Calculated properties

AlEt3 adsorbed on fluorinated rutile SnO2(110), with 4.7 terminal F and 4.7 bridging F per nm², coverage 0.78 per nm², reacted: its Al on 2 F, rearranged, and in the adsorbate 1 Al-C bond opened and 1 C-C bond formed / RPBE-D3//r²SCAN+rVV10 (remark: not checked against measurements; electrons probably enter the slab's conduction band, so it's sensitive to the cell and method; depends on the slab's thickness; counts from the monomer, though the vapour can be largely dimers) / reactive adsorption energy relative to the gas-phase molecule (negative = exothermic) -4.69 eV
antipolar orthorhombic (Pbca) ZrO2 with uncompensated vacancies on 1.56% of the O sites, clamped to the polar phase's (001) plane at +2% biaxial strain, in its own lowest orientation, Zr32O63 cell / LDA (remark: not checked against measurements) / energy relative to the polar orthorhombic Pca2_1 film -20.2 meV per formula unit
InGaZnO$_{4}$ (amorphous, low density, 5.24 g/cm³), In atom (neighbours O at 2.01, 2.05, 2.18 and 2.28 Å; nearest metal Ga at 2.94 Å; 5.08 Å from the defect) at an O vacancy holding one H (charge 0; as H on metal; the missing O was bonded to 2 Ga and 1 Zn; nearest metals Ga at 1.7 Å, Zn at 2.0 Å, Ga at 2.3 Å, Zn at 3.0 Å and Zn at 3.4 Å) / r²SCAN (remark: a learned potential made the glass; it may ionize in a larger cell; this form is never the stable one in HSE06) / s-orbital spin population in the atom's PAW sphere 0.049 electrons / n$_{p}$↑ − n$_{p}$↓ within the atomic PAW sphere 0.051 electrons / l = 2 spin population in the atom's PAW augmentation sphere 0.019 electrons
the gas-phase insertion SnCl2 + SiF2 → Sn(SiClF2)Cl / PW6B95-D3(BJ)//ωB97X-D3(BJ) / molar reaction enthalpy Δ$_{r}$H at T = 298 K -92.0 kJ mol⁻¹
reaction Al(CH3)(Cp)* → Al(CH3)* + (Cp)* on Al/Cu-terminated θ-CuAl2(101) / rev-vdW-DF2 (remark: this method missed its lab check) / reaction barrier measured from the adsorbed reactant 0.20 eV
zinc-blende GeSi (F-43m), Cd on Si's site, ordered model, charge -2 / r²SCAN / Cd off-site displacement Δr 0.00 Å
Nb_2/AlN(10$\bar{1}$0) (clean surface), lowest form found, unreacted with the surface / HSE06+D3(BJ)//r²SCAN+rVV10 (remark: the same calculation in r2SCAN+rVV10 missed its lab check) / binding energy per atom relative to isolated adatoms (positive = bound) 0.63 eV / ΔE for detaching one adatom to infinite separation on the surface 1.26 eV / mean adsorption energy per atom relative to free atoms (positive = exothermic) 4.46 eV
an O vacancy near the interface of amorphous SiO2 on β-Ga2O3(-201), 1.7 Å into the β-Ga2O3 from interface 1, total charge 0, reaction: the O vacancy + H2 → 2 H on its cations / r²SCAN + transition-state theory with a kT/h prefactor (remark: one path at one site in one model; not checked against measurements) / log10 of the ZPE-corrected reverse rate constant in s⁻¹ at 125 °C -11.5 / log10 of the ZPE-corrected reverse rate constant in s⁻¹ at 400 °C -1.3